Computed values

formula & space group & case & method & remark & result \\
\hline
stannic sulfide & R-3m & - & r2SCAN+rVV10 & - & energy of exfoliation 15.9 meV Å⁻²; exfoliation energy 61 meV per atom; monolayer ionization energy 7.11 eV \\
Sm2O2(CN2) & P-3m1 & O vacancy & r2SCAN with HSE06 band edges & further charges may be stable; 4f levels left out & (-/2-) charge transition level above the VBM 4.79 eV; (-/2-) charge transition level below the CBM 0.26 eV \\